1. ZnMo2O7 (space group R-3): AFQMC on cohesion (against r2SCAN) AFQMC correction to the cohesive energy -0.05 eV/atom